Computed values

Crystal, Space group, System, Functional, Remark, Result
initially clean Cu(111) with 9.1 Cl atoms added per nm², -, "recoil ejection of Cu from the surface, outward kick perpendicular to the surface on the Cu atom (9 Cu-Cu plus 3 Cu-Cl surface bonds, 1.60 Å below the top atom), 0.66 nm² supercell at 0 K", r2SCAN molecular dynamics, "this method missed its lab check on differences between elements' cohesive energies; it probably has to squeeze past another atom; from the kinematics of one elastic head-on hit from behind, so not a sputtering threshold", minimum He ion energy to give the threshold recoil 31.8 eV; minimum Ne ion energy to give the threshold recoil 9.70 eV; minimum Ar ion energy to give the threshold recoil 7.49 eV; minimum Kr ion energy to give the threshold recoil 7.24 eV; minimum Xe ion energy to give the threshold recoil 8.08 eV; minimum electron energy to give the threshold recoil 176 keV
amorphous Ga2O3, -, "O atom (bonded to 3 Ga at 1.82 to 2.00 Å) (the 3rd highest in coupling of 3 such), defect-free, quenched sample 8", r2SCAN with semicore states, such values missed their lab check; a learned potential made the glass, quadrupole coupling C_Q of ¹⁷O 4.70 MHz
CO on the (211) surface of iridium precovered with 9.1 oxygen atoms per nm², -, A = 1.09 nm², optB88-vdW//rev-vdW-DF2, the same calculation in rev-vdW-DF2 missed its lab check on clean surfaces; the layer has a lower arrangement that the search missed; the search may have missed a lower arrangement of the layer, adsorption energy (negative if bound) -1.81 eV; change in adsorption energy from the clean surface (positive if weaker) 0.59 eV
4H-SiC(11-20)/SiO2 interface structure, -, O atom (bonded to 1 C at 1.48 Å and 1 Si at 1.70 Å with an angle of 119°; 2.6 Å from the defect's centre; 0.9 Å into the amorphous SiO2 from the interface) at an O vacancy (charge 0; 3.1 Å into the amorphous SiO2 from the interface) in a stack, r2SCAN ΔSCF on HSE06 geometries, atoms' shifts narrowly missed their lab check; one small model of the interface, core-level O 1s binding-energy shift (relative to the same atom without the defect) -0.21 eV
wurtzite GaN, P63mc, "Tc on Ga's site, charge +2, spin 1, about C3v symmetry, nucleus: N with 1 Tc at 1.92 Å and 3 Ga at 2.03 Å, 1.92 Å from the atom with the most spin", HSE06 hybrid DFT, -, principal ¹⁴N hyperfine value (smallest in size) 0.85 MHz; principal ¹⁴N hyperfine value (middle in size) 0.85 MHz; principal ¹⁴N hyperfine value (largest in size) -4.43 MHz; core-polarization part of the isotropic ¹⁴N hyperfine coupling -1.98 MHz
the reaction CH3CCH2* → CH3CCH* + H* on Si/Ti-terminated C54-TiSi2(131) (axes a < b < c), -, -, rev-vdW-DF2, not checked against measurements, reaction energy (each species adsorbed separately) -0.07 eV
"single tin adatom at an A-type step, with its square microfacet, on Os(0001)", -, -, transition-state theory on RPBE with r2SCAN+rVV10's prefactor, "the same calculation in r2SCAN+rVV10 missed its lab check on barriers; only a scale, as the barrier is under 3 kT", rate per path of hopping on the terrace (100 °C) 7.4e+10 s⁻¹; rate per path of hopping on the terrace (250 °C) 1.7e+11 s⁻¹; rate per path of hopping on the terrace (400 °C) 2.7e+11 s⁻¹
monoclinic HfO2(-111) hydroxylated to 2.3 terminal OH/nm² and 2.3 bridging OH/nm², -, "reaction OH* + H2O2 → OOH* + H2O (surface group's replacement), simulation cell of area 1.31 nm²", HSE06-D3(BJ)//r2SCAN+rVV10, not checked against measurements; the barrier may be largely the molecule's release from another site; the reference surface relaxed to a lower form; the surface rearranged as it relaxed, "activation barrier (from the adsorbed state) 0.34 eV; transition-state energy (relative to the separated reactants) -1.18 eV; reverse barrier (from the adsorbed products) 0.02 eV; overall barrier (largest rise from any state to a later one, desorption included) 1.39 eV"
gas-phase reaction WF5I + HI → WF4I2 + HF, -, -, CCSD(T)//ωB97X-D3(BJ), the same calculation in ωB97M-V missed its lab check on transition metals' reaction enthalpies, reaction enthalpy at 298 K 32.5 kJ/mol
InP, F-43m, "periodically ordered alloy containing 1 Si_P per 8 P lattice sites, electrically neutral F-43m cell of In8P7Si, tensile test along [111], fully relaxed apart from the imposed strain", RPBE, -, true tensile stress (at 1% tensile strain) 0.74 GPa; true tensile stress (at 2.5% tensile strain) 1.85 GPa; true tensile stress (at 5% tensile strain) 3.77 GPa; true tensile stress (at 7.5% tensile strain) 5.61 GPa; true tensile stress (at 10% tensile strain) 7.22 GPa; true tensile stress (at 12.5% tensile strain) 8.43 GPa
TiI2(ads) → TiI(ads) + I(ads) on Ti5Si3(0001) with mixed Si/Ti termination, -, -, harmonic transition-state theory on RPBE//rev-vdW-DF2, the program warned about an electronic state, "log10 of the backward rate constant in s⁻¹ (300 °C, per site at unit coverages) 8.1"
α-cristobalite SiO2(101) surface with 4.9 single silanol groups per nm², -, "N atom (in C7H12HfNO; bonded to 2 C and Hf) of the adsorbed product of the step O-Hf(C5H5)(NMe2)2* + H2O → O-Hf(C5H5)(NMe2)(OH)* + HNMe2 (earlier: HfCp(NMe2)3 binds at O-H and loses NMe2 as HNMe2), surface concentration Γ = 0.61 nm⁻²", HSE06 ΔSCF on r2SCAN+rVV10 geometries, not checked against measurements; the product may have lower forms, "core-level N 1s binding-energy shift (relative to N bonded to 2 C and Hf in gaseous HfCp(NMe2)3, a mean over 3 such atoms) 0.63 eV"